Calculated properties

Task: estimate the GGA-PBE result for GaAlSb₂ (#8) (Cm order with 39% unlike pairs).
Answer: calculated band gap 0.4 eV

Q: What does HSE06@PBE give for Sr₂ZnS₃ (#62) (+1.2% biaxial strain in the (001) plane)?
A: The calculated band gap is 3.4 eV.

Task: estimate the PBE0@PBE result for GaAl₂P₃ (#21) (-3% biaxial strain in the (010) plane).
Answer: calculated band gap 2.6 eV

Task: estimate the GGA-PBEsol result for NaNb₄O₅F (#123) (-1% biaxial strain in the (001) plane).
Answer: calculated band gap 0.0 eV